Calculated properties

When matlockite-type strontium fluoride iodide is calculated with HSE06+D3, the E_form is -3.10 eV/atom. We ran r2SCAN+rVV10 on RbReN₃Cl₅ (#71) and found that its E_form is -0.96 eV/atom. When FeMoCl₆ (#146) is calculated with r2SCAN+U+rVV10, the E_form is -1.13 eV/atom. When Li2TiP2 (P-3m1) is calculated with r2SCAN, the E_form is -0.90 eV/atom. When cesium strontium chloride (#62) is calculated with r2SCAN+rVV10, the E_form is -2.69 eV/atom. We ran r2SCAN on BaHgTl (#194) and found that its E_form is -0.52 eV/atom. We ran r2SCAN+rVV10 on LaPaSe₄ (#10) and found that its E_form is -1.78 eV/atom. We ran r2SCAN+U on CoMn2F6 (C2/c) and found that its E_form is -2.73 eV/atom.